Calculated properties

Task: estimate the rev-vdW-DF2 result for the band of the twist of SiH2 bonded to two Si (mixed with the motion of the slab's own bonds; one mode per cell) at the reacting site after the step SiH2(g) → SiH2* (at the two atoms of one dimer (bare Si and bare Si)) on clean (2 × 1) Si(001) surface (2.4 nm² supercell) (remark: not checked against measurements; the product may have lower forms).
Answer: infrared intensity (per cell, field normal to the surface) 0.0 km/mol